Calculated properties

Calculations on interstitial H near the interface of SiO2 on GaN(1-100) (2.1 Å into the amorphous SiO2 from interface 1, bonded to 1 O at charge +1, bonded to 1 Ga at charge -1) with HISS (remark: one site in one model; shallow levels aren't counted; its depth differs with its charge) yield an equilibrium trap charge state with the Fermi level at Ev of GaN of 1 e and a stable charge state at the CBM of GaN of -1 e.
With r²SCAN, we obtain for Ga substituting for Si near the Si3N4/GaN interfaces on both polar faces (5.0 Å into the amorphous Si3N4 from interface 2, the N face, (000-1), of GaN against Si3N4, at a site bonded to 4 N) (remark: one site in one model; shallow levels aren't counted) an equilibrium trap charge state with the Fermi level at Ev of GaN of 1 e and a stable charge state at the CBM of GaN of -1 e.